PET-OMat-S+D3(BJ) (machine-learned potential) predicts that Al2InScN4 (No. 115) (at 15 GPa) has a min. optical phonon freq. at Γ (imag. as negative) of 104.2 cm-1, a lattice thermal conductivity at 300 K, averaged over x, y and z of 56.29 W m-1 K-1, a lattice thermal conductivity perpendicular to the c axis at 300 K of 75.58 W m-1 K-1, a c-axis lattice thermal conductivity at 300 K of 17.70 W m-1 K-1 and a κ_l,avg (300 K, no isotope scattering) of 56.47 W m-1 K-1.

MGGAC predicts that WPbF6 (No. 148) has an electronic DOS in a window of about ±0.2 eV centered on the Fermi energy of 1.497 states/eV per atom.